formula; case; functional; remark; result
clean Si(111)-(2×2) adatom reconstruction; "reaction Si4H10(g) → Si2H5* + Si2H5* (dissociative adsorption; Si2H5 goes to the Si rest atom and Si2H5 to the Si adatom) at an adatom and the nearest rest atom (bare Si and bare Si), slab model with a 1.54 nm² lateral cell"; HSE06-D3(BJ)//r2SCAN+rVV10; not checked against measurements; "adsorption energy before reaction (negative if bound) -0.83 eV; reaction energy (from the separated reactants to the product) -2.80 eV"
Ge(100)-(2×1), with one H on each dimer atom; etch step (*Ge)2(*GeH)Ge(OCH3) + HCl(g) → (*Ge)2GeCl(OCH3) + *GeH2 (HCl breaking the Ge-Ge dimer bond), 1.28 nm² cell; HSE06-D3(BJ)//r2SCAN+rVV10 with a ωB97M-V cluster correction; "not checked against measurements; a proton is already shared or passed in the adsorbed state"; adsorption energy before reaction (negative if bound) -0.43 eV
OH-terminated α-cristobalite SiO₂(101) with 4.9 OH nm⁻² as single silanols; "reaction O-SiH2I* + OH → O-SiHI* + H2O (hydrogen abstraction by a radical; following O-H* + SiH2I2 → O-SiH2I* + HI; the grafted Si is bonded to one O of the surface), simulation box cross-sectional area: 1.63 nm2"; HSE06-D3(BJ)//r2SCAN+rVV10 with a ωB97M-V cluster correction; "not checked against measurements; no other adsorption site was searched"; adsorption energy before reaction (negative if bound) -0.33 eV